crystal & theory & result \\
\hline
CHCHC(O)CHC/Ru(0001) & rev-vdW-DF2 & Bader charge on the adsorbate (net) -1.27 e; ΔΦ (after minus before adsorption) at one adsorbate per 1.02 nm² -0.32 eV; upper end of the adsorbate's harmonic vibrational spectrum 3050 cm-1 \\
MoO(CH2CHCH2) adsorbed on Mo(111) & rev-vdW-DF2 & Bader charge on the adsorbate (net) -1.30 e; ΔΦ (after minus before adsorption) at one adsorbate per 1.2 nm² -0.29 eV; upper end of the adsorbate's harmonic vibrational spectrum 3052 cm-1 \\